polar o-Hf₀.₇₅Zr₀.₂₅O₂ with 6.25% of the cations replaced by Ba and 3.12% of the O sites left vacant as compensation, zero stress, single Hf₂₃Zr₇Ba₂O₆₂ SQS, single domain, axis 1 ∥ long axis, axis 3 ∥ P (fluorite reference) by DFT (PBEsol) (remark: not checked against measurements) → elastic constant C44 83 GPa, elastic constant C55 76 GPa, elastic constant C66 102 GPa
polar orthorhombic (Pca21) HfO2 with Sc on 6.25% of the cation sites and H on 3.12% of the anion sites, stress-free, one quasi-random Hf30Sc2O62H2 cell, single domain, axis 1 the long one and 3 along the polarization as counted from fluorite by r2SCAN+rVV10 (remark: not checked against measurements) → elastic constant C44 93 GPa, elastic constant C55 95 GPa, elastic constant C66 134 GPa
polar orthorhombic (Pca21) ZrO2 with La on 12.5% of the cation sites and Mo on 6.25% of the cation sites, stress-free, one quasi-random Zr26La4Mo2O64 cell, single domain, axis 1 the long one and 3 along the polarization as counted from fluorite by r2SCAN+rVV10 (remark: not checked against measurements) → elastic constant C44 68 GPa, elastic constant C55 56 GPa, elastic constant C66 89 GPa
HfO₂:(Mg,Nb) in the polar Pca2₁ phase, on 3.12% and 6.25% of cation sites respectively, zero stress, single Hf₂₉Nb₂MgO₆₄ SQS, single domain, axis 1 ∥ long axis, axis 3 ∥ P (fluorite reference) by DFT-LDA (remark: not checked against measurements) → elastic constant C44 93 GPa, elastic constant C55 98 GPa, elastic constant C66 138 GPa
polar orthorhombic (Pca21) ZrO2 with Al on 3.12% of the cation sites and H on 1.56% of the anion sites, stress-free, one quasi-random Zr31AlO63H cell, single domain, axis 1 the long one and 3 along the polarization as counted from fluorite by DFT-LDA (remark: not checked against measurements) → elastic constant C44 86 GPa, elastic constant C55 89 GPa, elastic constant C66 127 GPa
Hf₀.₅Zr₀.₅O₂:(Sc,P) in the polar Pca2₁ phase, on 9.38% and 9.38% of cation sites respectively, zero stress, single Hf₁₃Zr₁₃Sc₃P₃O₆₄ SQS, single domain, axis 1 ∥ long axis, axis 3 ∥ P (fluorite reference) by r2SCAN+rVV10 (remark: not checked against measurements) → elastic constant C44 69 GPa, elastic constant C55 55 GPa, elastic constant C66 80 GPa